First-principles data

formula & symmetry & functional & remark & net magnetic moment μ [μB/atom] \\
\hline
HfNb$_{2}$Mo & F-43m & DFT-r2SCAN & - & 0.00 \\
Ti7Sn3H2 & Cmmm & DFT-r2SCAN & the magnetic order is undecided & 0.00 \\
VMnB$_{3}$ & Cmcm & DFT-r2SCAN & - & 0.00 \\
Al$_{2}$Ge$_{2}$O$_{7}$ & C2/c & DFT-r2SCAN & - & 0.00 \\
ilmenite-type LiNbO$_{3}$ & R-3 & DFT-r2SCAN & - & 0.00 \\
quartz-type BPO$_{4}$ & P3$_{1}$21 & r2SCAN+rVV10 & - & 0.00 \\
WCs$_{2}$Br$_{6}$ & I4/mmm, No. 139 & DFT-r2SCAN & - & 0.00 \\
Gd$_{2}$W$_{4}$O$_{15}$ & P2$_{1}$/c & r2SCAN+U & the magnetic order is undecided & 0.00 \\
KTl$_{2}$ScF$_{6}$ & Fm-3m & DFT-r2SCAN & - & 0.00 \\
NaCa$_{2}$Cl$_{5}$ & Cmcm & DFT-r2SCAN & - & 0.00 \\
PdAg$_{2}$ & P-3m1 & revTPSS & - & 0.00 \\
La3Si5 & P-62c & DFT-r2SCAN & - & 0.00 \\
wurtzite-stannite Cu$_{2}$HgSiS$_{4}$ & - & DFT-r2SCAN & - & 0.00 \\
Ba8SrB6N12 & Pm-3m & DFT-r2SCAN & - & 0.00 \\
Rb2LiSbCl6 & Fm-3m & DFT-r2SCAN & - & 0.00 \\
Ba3Nb2O7 & I4/mmm & DFT-r2SCAN & - & 0.00 \\
ordered Mg$_{0.5}$Cd$_{0.5}$Te & P-4m2 & r2SCAN+rVV10 & - & 0.00 \\
Cu$_{3}$ScO$_{6}$ & Cmmm & r2SCAN+U & - & 0.00 \\
Ti3WMo2B4 & Amm2 & DFT-r2SCAN & - & 0.00 \\
KSbTeO$_{6}$ & Imma & DFT-r2SCAN & - & 0.00 \\
Zr$_{5}$Si$_{3}$H & P6$_{3}$/mcm & DFT-r2SCAN & - & 0.00 \\
ScAsS & P4/nmm & r2SCAN+rVV10 & - & 0.00 \\
La$_{2}$Ir$_{2}$Cd & C2/c & DFT-r2SCAN & - & 0.00 \\
CuSbS & Pnma & DFT-r2SCAN & - & 0.00 \\